Calculated properties

According to PBEsol, harmonic, AuPbSn [P63mc, #186] (remark: relaxed again to a c axis 7% shorter than its try's) has a lowest Γ-point optical phonon frequency (PBEsol, negative if imaginary) of 42 cm⁻¹, an ω_max(Γ) (PBEsol, no NAC) of 120 cm⁻¹, a lowest phonon frequency at cell-doubling q-points (PBEsol, negative if imaginary) of -7 cm⁻¹, a PBEsol frequency of the most unstable phonon mode (negative, or 0 if no mode is unstable) of -7 cm⁻¹ and a highest phonon frequency calculated with PBEsol of 128 cm⁻¹.
According to PBEsol, harmonic, sodium orthovanadate [R3c, #161] has a lowest Γ-point optical phonon frequency (PBEsol, negative if imaginary) of 47 cm⁻¹, an ω_max(Γ) (PBEsol, no NAC) of 831 cm⁻¹, a lowest phonon frequency at cell-doubling q-points (PBEsol, negative if imaginary) of 20 cm⁻¹, a PBEsol frequency of the most unstable phonon mode (negative, or 0 if no mode is unstable) of 0 cm⁻¹, a highest phonon frequency calculated with PBEsol of 879 cm⁻¹ and a ⟨ωph⟩ from PBEsol of 324 cm⁻¹.
At the PBEsol, harmonic level, Zr3AlC2 MAX phase [P63/mmc] (element: Al) shows a lowest Γ-point optical phonon frequency (PBEsol, negative if imaginary) of 54 cm⁻¹, an ω_max(Γ) (PBEsol, no NAC) of 601 cm⁻¹, a lowest phonon frequency at cell-doubling q-points (PBEsol, negative if imaginary) of 35 cm⁻¹, a PBEsol frequency of the most unstable phonon mode (negative, or 0 if no mode is unstable) of 0 cm⁻¹, a highest phonon frequency calculated with PBEsol of 630 cm⁻¹ and a ⟨ωph⟩ from PBEsol of 318 cm⁻¹.
According to PBEsol, harmonic, PaIr3B2 [P6/mmm] has a lowest Γ-point optical phonon frequency (PBEsol, negative if imaginary) of 79 cm⁻¹, an ω_max(Γ) (PBEsol, no NAC) of 659 cm⁻¹, a lowest phonon frequency at cell-doubling q-points (PBEsol, negative if imaginary) of -80 cm⁻¹, a PBEsol frequency of the most unstable phonon mode (negative, or 0 if no mode is unstable) of -80 cm⁻¹ and a highest phonon frequency calculated with PBEsol of 751 cm⁻¹.